Calculations on the (100) surface of RhO2 (rhodium dioxide) [P42/mnm] (8.9 Å film) with PBE yield a work function of 6.32 eV.

With PBEsol, we obtain for Zn substituting for Al in LaAlO3 [Imma] (1 in 8) a substitution energy of 6.41 eV.

Calculations on Hf substituting for Zr in ZrMoS4 [Pmmn] (1 in 4) with PBEsol yield a density of states within about 0.4 eV of the Fermi level of 0.564 states/eV per atom.

Calculations on TaMoS4 [P-6m2] with vdW-DF-C09 (remark: doubtful) yield a density of states within about 0.4 eV of the Fermi level of 0.335 states/eV per atom.

Calculations on W [Im-3m] with revPBE yield a density of states within about 0.2 eV of the Fermi level of 0.437 states/eV per atom and a mean Fermi velocity of 8.093 10⁵ m/s.

Calculations on In substituting for Sn in α-SnO [P4/nmm] (1 in 16) with r²SCAN (remark: doubtful: it includes the strain energy of another functional's geometry) yield a substitution energy of 0.11 eV.

Calculations on Ag2Cu2Al [I4mm] with PET-OMAD-S (machine-learned potential) yield a volume of 14.1 Å³/atom.

With LDA, we obtain for a (100)-oriented CaBeZnGe2 surface [P4/nmm] (8.1 Å film) a work function of 4.21 eV.

With PBEsol, we obtain for Mo substituting for W in MnWO4 [P2/c] (1 in 4) a lattice constant a of 4.718 Å, a lattice constant b of 5.699 Å, a lattice constant c of 4.972 Å, a mean distance from the doped site to its 6 nearest neighbours of 1.958 Å and a change in volume per atom of -0.751 %.

With LDA, we obtain for the (100) surface of D022 TaPd3 [I4/mmm] (3.9 Å film) a calculated band gap of 0.00 eV.

Calculations on a sheet of Ga2TeSe [R3m] (1 layer) with PBEsol+D3 (remark: doubtful) yield an ionization energy of 5.01 eV.

With vdW-DF-cx, we obtain for a sheet of PbBrI [R3m] (2 layers) (remark: doubtful) an electron affinity of 3.58 eV.